Computed values

[PET-OMAD-S (machine-learned potential)] TlGaSeTe [Fmmm]: lowest zone-center optical phonon frequency (negative if imaginary) = 14.78 1/cm
[MACE-MPA-0 (machine-learned potential)] Ca3HfO9Zr2 [P-3m1, #164]: lowest zone-center optical phonon frequency (negative if imaginary) = -198.0 1/cm
[PBE] Ca2O6SnTi [P4/mmm, #123]: lowest zone-center optical phonon frequency (negative if imaginary) = -165.5 1/cm
[PW91] CuPt-ordered In2PAs [R3m], +1.5% biaxial strain in the (0001) plane: lowest zone-center optical phonon frequency (negative if imaginary) = 49.01 1/cm
[MACE-MPA-0 (machine-learned potential)] HfSiW [F-43m, #216]: lowest zone-center optical phonon frequency (negative if imaginary) = 111.1 1/cm
[PBEsol] Ag2Cs2Se4Ti [P4_2/mcm, #132], in the unit cell of Cs2Ag2TiS4: lowest zone-center optical phonon frequency (negative if imaginary) = 38.64 1/cm, ⟨ε_∞⟩ = 6.258, long-wavelength index of refraction (isotropic average) = 2.502
[EAM (force field)] B2 MgAg [Pm-3m], +1.5% uniaxial strain along [110]: lowest zone-center optical phonon frequency (negative if imaginary) = 226.4 1/cm
[PBEsol] ordered Si0.5Ge0.25Sn0.25 [R3m, #160], +1.6% [1-100] uniaxial strain: lowest zone-center optical phonon frequency (negative if imaginary) = 58.04 1/cm
[PBEsol] AsAuK2 [Cmcm, #63], (001) biaxial strain, ε_∥ = +2%, ε_⊥ = 0: lowest zone-center optical phonon frequency (negative if imaginary) = 42.53 1/cm
[PBEsol] antiperovskite AlNTi3, at a pressure of 6 GPa: lowest zone-center optical phonon frequency (negative if imaginary) = 129.4 1/cm
[PET-MAD-S 1.6 (machine-learned potential)] GaInPSb [P3m1, #156], (0001) plane strained biaxially by +1%: lowest zone-center optical phonon frequency (negative if imaginary) = 46.86 1/cm
[PET-OMAD-S (machine-learned potential)] SSeZr, isolated sheet: lowest zone-center optical phonon frequency (negative if imaginary) = 114.9 1/cm
[PET-OMat-S (machine-learned potential)] Ag3Au2CuSn2 [Pm, #6]: lowest zone-center optical phonon frequency (negative if imaginary) = 40.62 1/cm
[r2SCAN+D3(BJ)-ATM] α-quartz O2Si [P3_221, #154], (0001) plane strained biaxially by +3%: lowest zone-center optical phonon frequency (negative if imaginary) = 117.9 1/cm, ⟨ε_∞⟩ = 2.342, long-wavelength index of refraction (isotropic average) = 1.530, birefringence Δn (n_e − n_o) = -0.001 [experimental value: unstrained O2Si (quartz, P3121): refractive index 1.553 (at 589.3 nm, 293 K), size of the birefringence 0.009 (approximate value); unstrained O2Si (α-quartz, P3121): electronic permittivity 2.4]
[r2SCAN] SnPb2Si3Ge6 [P31m], -1.6% biaxial strain in the (0001) plane: lowest zone-center optical phonon frequency (negative if imaginary) = 43.37 1/cm
[PBEsol+D3] ordered Cd0.5Zn0.5Te [P3m1, #156], (0001) biaxial strain, ε_∥ = +1.5%, ε_⊥ = 0: lowest zone-center optical phonon frequency (negative if imaginary) = 31.92 1/cm